Calculated properties

According to r²SCAN+rVV10 with HSE06 band edges, a Mnᵢ center in rock-salt PbSe (space group Fm3̄m) (remark: a lower state may be missing; a further charge may be stable; this method missed its lab check) has a maximum stable charge state, q_max of 2 e and a lowest value of q among the stable charge states of 1 e. At the ωB97X-D3(BJ) level, the CrO₂Cl + CH₃Cl abstraction channel of the gas-phase CrO₂Cl₂ + CH₃ reaction shows a length of the reacting Cr–Cl bond in the first reactant of 2.11 Å, a Mayer bond order of the reacting Cr-Cl bond in the first reactant of 1.05 and a q_Hirshfeld(Cr) in the first reactant of 0.70 e. According to r²SCAN+rVV10//rev-vdW-DF2, the reaction CHNH* → HCN* + H* on Al/Cu-terminated η2-CuAl(001) (axes b < c < a) (remark: the same calculation in rev-vdW-DF2 missed its lab check) has an activation energy from the adsorbed reactant of 1.88 eV. According to PBEsol, the band of the antisymmetric Si-C stretch of CH3 bonded to Si (mixed with the rock of CH3 bonded to Si; skeletal bend at Si bonded to two C, N and O; one mode per cell) at the reacting site after the step O-H* + SiMe3(NEt2) → O-SiMe2(NEt2)* + CH4 on (101)-oriented alpha-cristobalite SiO₂ with 4.9 Q3 Si-OH surface sites per nm² (cell area 1.6 nm²) (remark: the product may have lower forms) has a ⟨d⟩ of the stretching bonds of 1.859 Å. At the RPBE//rev-vdW-DF2 level, the elementary step HI* → H* + I* on the Si-terminated TaSi₂(101̄2) surface bearing 7.9 pre-adsorbed Si per nm² (surface cell area 1.53 nm²) (remark: the reactant is unbound in this method, so this means little) shows an activation energy from the adsorbed reactant of 0.12 eV. At the RPBE//r²SCAN+rVV10 level, the reaction O-Hf(NEtMe)3* → O-Hf(NEtMe)(NMeCHMe)* + HNEtMe (hydrogen transfer between ligands; following O-H* + Hf(NEtMe)4 → O-Hf(NEtMe)3* + HNEtMe; the grafted Hf is bonded to two O of the surface) on hydroxylated monoclinic HfO2(-111), with 2.3 terminal OH and 2.3 bridging OH per nm² (1.31 nm² cell) (remark: not checked against measurements) shows an E_act, greatest rise from an energy minimum to a first-order saddle point of 1.45 eV. At the rev-vdW-DF2 level, the band of the up-and-down vibration of H bonded to three Rh (one mode per cell) at the reacting site before the step Me* + H* → CH4 (earlier: CH4 dissociates at a bond to H) on adsorbate-free Rh(111) (cell area 1.0 nm²) (remark: not checked against measurements) shows an infrared intensity per cell for polarization perpendicular to the surface of 0.0 km/mol. At the r²SCAN ΔSCF level, Li on Ga's site next to Li on Ga's site in β-Ga2O3 (space group C2/m) (charge 0, on the Ga site with 4 O at 1.84 to 1.87 Å, atom: O with 1 O at 1.50 Å, 2 Ga at 1.96 to 2.14 Å and 1 Li at 2.05 Å, 2.1 Å from the defect) (remark: such values missed their lab check) shows an initial-state contribution to the O 1s core-level shift relative to the same site in the perfect crystal of 2.55 eV. According to r²SCAN on r²SCAN+rVV10 geometries, an N atom (in C8H23HfN4; bonded to 2 C and Hf; N-C 1.45 Å, N-Hf 2.03 Å) of reacted Hf(NMe2)4 (split into C8H23HfN4 (on C) and H (on C)) on bare (100) face of diamond, reconstructed 2×1 with symmetric dimers (0.99 nm⁻² coverage) (remark: other products may be lower) has a ground-state partial charge on N from Bader analysis of -1.28 e, a QTAIM charge of N in the presence of the core hole, including the hole's charge of -1.21 e and a gain in QTAIM electron population of the adsorbate due to the core hole (exaggerates the charge transfer) of 0.23. According to RPBE, La at the Σ3 (111)[11̄0] symmetric tilt grain boundary of bcc Mo (one segregated atom for every 0.69 nm² of boundary) (remark: only its sign in r2SCAN was checked against measurements) has a Rice-Wang strengthening energy per solute atom (positive = strengthening, negative = embrittling), solute in its most stable site on either fracture surface of -3.14 eV. According to r²SCAN+rVV10, the band of the Ga-O stretch of O bonded to Ga and Hf (mixed with the Hf-O stretch of O bonded to Ga and Hf; one mode per cell) at the reacting site after the step O-H* + HfCl4 → O-HfCl3* + HCl on OH-terminated amorphous InGaZnO₄ (6.9 OH nm⁻²) (cell area 1.2 nm²) (remark: not checked against measurements; one small patch, and a learned potential made the glass; the product may have lower forms) has an infrared intensity per cell for polarization perpendicular to the surface of 0.6 km/mol. According to r2SCAN, a Si vacancy with added H near the interface of pseudomorphic Si0.75Ge0.25 on Si(001) (3.4 Å from interface 1 on the Si side) (remark: one site in one model; this method missed its lab check) has a Si-H bond length, charge state 0 of 1.484 Å, a harmonic Si-H stretching-mode wavenumber (q = 0) of 2169 1/cm, an anharmonic Si-H stretch wavenumber, charge state 0 of 2077 1/cm, a harmonic Si–²H stretching frequency, charge state 0 of 1561 1/cm and an anharmonic Si–D stretching-mode wavenumber (q = 0) of 1514 1/cm. At the r2SCAN level, a V_O+2H defect near the interface of Al₂O₃ on GaAs(001) with an Ga-terminated surface (0.1 Å into the amorphous Al2O3 from interface 1, the upper cation-terminated (001) face of GaAs against Al2O3) (remark: one site in one model; includes a wider rearrangement of the stack; a lower structure may be missing; not checked against measurements) shows a −ΔE for the capture of 2 free H atoms, with q = +2 before and after capture of 3.85 eV, an energy to remove 2 H atoms to the free-atom limit, Fermi level at the GaAs midgap of 3.85 eV and a binding energy w.r.t. 2 gas-phase H atoms (positive when bound), Fermi level at the conduction band edge of GaAs of 4.24 eV. According to r²SCAN on r²SCAN+rVV10 geometries, a C atom (bonded to H and 2 C; one of 3 alike) of intact adsorbed ZrCp(NMe2)3 on hydroxylated m-ZrO₂(1̄11) at a bridging OH coverage of 4.5 nm⁻² (0.75 nm⁻² coverage) (remark: partly dissociated, with a bond stretched by over 18%; a bond of the surface opens) has a ground-state partial charge on C from Bader analysis of -0.11 e, a QTAIM charge of C in the presence of the core hole, including the hole's charge of -1.26 e, a gain in QTAIM electron population of the adsorbate due to the core hole (exaggerates the charge transfer) of 0.14 and an initial-state C 1s CLS range over like atoms (max − min) of 0.12 eV. According to r²SCAN+rVV10 with HSE06 band edges, a Ba_Mo center in alpha-MoTe₂ (remark: a further charge may be stable) has a lowest value of q among the stable charge states of -2 e. At the harmonic transition-state theory on r²SCAN+rVV10//rev-vdW-DF2 level, the reaction MoF6* + Si* → MoF5* + SiF* on Mo/Si-terminated tetragonal MoSi2(110) (remark: the same calculation in rev-vdW-DF2 missed its lab check on barriers; a lower path, on which other bonds change too, may exist; the barrier may be too low, as DFT didn't follow the whole path) shows a log10 of the site-normalized forward rate constant in s⁻¹ at unit coverages, 200 °C of 3.5, a log10 of the site-normalized forward rate constant in s⁻¹ at unit coverages, 300 °C of 5.2, a log10 of the site-normalized forward rate constant in s⁻¹ at unit coverages, 400 °C of 6.4 and a 300 °C reverse rate constant per site at unit coverages, log10(k/s⁻¹) of -9.3. According to B2GP-PLYP-D3(BJ)//ωB97X-D3(BJ), the gas-phase dissociative electron attachment e⁻ + NbCl4(OiPr) → NbCl4⁻ + OiPr (remark: not checked against measurements) has a minimum energy thermochemically required for the reaction at 0 K of 1.16 eV. At the HSE06-D3(BJ) on r²SCAN+rVV10 geometries level, parallel CdI₂-type ZnBr₂-on-SnSe₂ bilayer in AbC BcA registry (site letters run upward, cations lowercase and anions uppercase, layers constrained to equal in-plane lattice constants) (remark: not checked against measurements; sensitive to the layer spacing, which this method didn't relax) shows a relative energy with respect to AbC AbC stacking of 7.45 meV per unit cell. At the HSE06 level, Tc on Al's site in alpha-Al2O3 (space group R-3c) (net spin 3 μB at charge +1 and 2 μB at charge 0) (remark: such values missed their lab check) shows a PL FWHM (0 K, electron capture, initial charge +1) of 0.73 eV and a free-to-bound emission linewidth at 0 K (hole capture in charge state 0) of 0.73 eV. At the r2SCAN level, an O atom (bonded to 1 In and 2 Ga; 3.37 Å from the defect) at an O vacancy (charge +2; the missing O was bonded to 2 In and 2 Ga; nearest metals In at 2.1 Å, Ga at 2.2 Å, In at 2.2 Å, Ga at 2.5 Å and Ga at 3.7 Å) in indium gallium oxide (amorphous, 2 In per 1 Ga) (remark: such values missed their lab check; a learned potential made the glass) shows a nuclear quadrupole coupling constant C_Q of ¹⁷O of 2.99 MHz and a quadrupolar asymmetry parameter ηQ of 0.83. According to rev-vdW-DF2, an ordered monolayer of the thiol C8H18S (R-SH → RS* + H*, R = octyl, H* on a surface anion) on bare tetragonal SrTiO3(001), SrO-ended (molecules packed at 3.3 per nm², 1 to a cell) (remark: this kind of calculation missed its lab check) has a monolayer thickness (top atom of the uncoated surface to top atom of the molecules, excluding H) of 8.5 Å. According to PBEsol on HSE06 geometries, the Ge_Al–S_N center in AlN (charge -1, spin 1/2, about Cs symmetry, nucleus: Ge with 2 N at 2.00 Å, 1 S at 2.52 Å and 2 Al at 2.58 Å, part of the defect and with the most spin) (remark: the isotropic part lacks core polarization) has an isotropic hyperfine coupling A_iso of the ⁷³Ge nucleus of -72.7 MHz and a ⁷³Ge dipolar hyperfine constant T (A∥ = a_iso + 2T) of -25.3 MHz. At the transition-state theory on rev-vdW-DF2//r²SCAN+rVV10 level, the reaction SiHCl3 → SiHCl2* + Cl* (dissociative adsorption) on TiN(100) surface without adsorbates (1.16 nm² surface cell) (remark: r2SCAN+rVV10 missed its lab check on barriers) shows a log₁₀ of the first-order rate constant for reaction from the adsorbed state, in s⁻¹, at 100 °C of 8.3, a log₁₀ of the first-order rate constant for reaction from the adsorbed state, in s⁻¹, at 200 °C of 9.3, a log₁₀ of the first-order rate constant for reaction from the adsorbed state, in s⁻¹, at 300 °C of 10.0 and a log₁₀ of the first-order rate constant for reaction from the adsorbed state, in s⁻¹, at 400 °C of 10.5. According to CCSD(T)//ωB97X-D3(BJ), the gas-phase ion-pair formation e⁻ + Ge(allyl)2 → Ge(allyl)⁺ + allyl⁻ + e⁻ (remark: not checked against measurements) has a minimum energy thermochemically required for the reaction at 0 K of 8.30 eV. According to r²SCAN+rVV10, the removal of one surface atom as SiCl3(g) on originally adsorbate-free Si(111) in the (2×2) adatom/rest-atom reconstruction, with 15.6 Cl nm⁻² added by adsorption (1.53 nm² surface cell) (remark: not checked against measurements; a rebuilt layer, which a real surface needn't reach; an upper bound) has a minimum removal energy over the sites sampled, any ligands coming from the surface of 2.07 eV. According to transition-state theory with Eckart tunneling on PBE0-D3(BJ)//ωB97X-D3(BJ), the gas-phase conversion of Nb(CH₃)₃Cl₂ to Nb(CH₃)₂Cl₂I via protonolysis by HI with release of CH₄ (remark: the same calculation in ωB97M-V missed its lab check on rates) has a log₁₀ of the rate coefficient in cm³ molecule⁻¹ s⁻¹ at 100 °C in the high-pressure limit of -17.6, a log₁₀ of the rate coefficient in cm³ molecule⁻¹ s⁻¹ at 200 °C in the high-pressure limit of -16.8, a log₁₀ of the rate coefficient in cm³ molecule⁻¹ s⁻¹ at 300 °C in the high-pressure limit of -16.2 and a log₁₀ of the rate coefficient in cm³ molecule⁻¹ s⁻¹ at 400 °C in the high-pressure limit of -15.7. At the r2SCAN level, an O atom (bonded to 1 In and 2 Ga at 1.85 to 2.12 Å) in amorphous indium gallium zinc oxide with an atomic ratio of In:Ga:Zn = 3:1:1 (melt-quench model no. 5, without defects) (remark: such values missed their lab check; a learned potential made the glass) shows a nuclear quadrupole coupling constant C_Q of ¹⁷O of 4.60 MHz and a quadrupolar asymmetry parameter ηQ of 0.67. According to HSE06, oxygen vacancy in amorphous mixed In–Sn oxide, metal ratio In:Sn = 5:1 (averaged over 5 O sites, each coordinated by 4 In) (remark: a learned potential made the glass; probably too shallow; leaves out levels buried in the valence band; some of its traps are shallow in r2SCAN, and may ionise in a larger cell) has a position of the filled Kohn-Sham defect state relative to the CBM, q = 0 of -0.41 eV. At the r2SCAN level, an O atom (bonded to 3 In and 1 Zn; 3.46 Å from the defect) at interstitial H (charge +1; as a hydroxyl; nearest metals Zn at 2.3 Å, In at 2.6 Å, In at 2.7 Å, In at 2.7 Å and In at 2.8 Å) in amorphous In-Zn oxide (In:Zn = 2:1) (remark: such values missed their lab check; a learned potential made the glass; the structure isn't a minimum in HSE06; the sign means little, as η is near 1) shows a nuclear quadrupole coupling constant C_Q of ¹⁷O of -1.48 MHz and a quadrupolar asymmetry parameter ηQ of 0.93. At the r²SCAN on HSE06 geometries level, a Sc_Sn center in rutile SnO₂ (charge 0, spin 1/2, about Cs symmetry, nucleus: Sn with 6 O at 2.00 to 2.16 Å, 2.16 Å from the atom with the most spin) shows an atomic spin population (Voronoi partitioning) of -0.007 electrons. According to r2SCAN, a Ga atom (bonded to 4 O at 1.80 to 1.88 Å) in gallium zinc oxide (amorphous, 2 Ga per 1 Zn) (melt-quench model no. 5, without defects) (remark: such values missed their lab check; a learned potential made the glass) has a C_Q(⁷¹Ga) of -16.9 MHz and a quadrupolar asymmetry parameter ηQ of 0.67. According to r2SCAN, a Zn atom (bonded to 4 O at 1.92 to 2.07 Å) (the higher in coupling of 2 such) in indium zinc oxide (amorphous, 1 In per 5 Zn) (melt-quench model no. 6, without defects) (remark: such values missed their lab check; a learned potential made the glass) has a QCC C_Q for Zn-67 of 25.5 MHz and a quadrupolar asymmetry parameter ηQ of 0.70.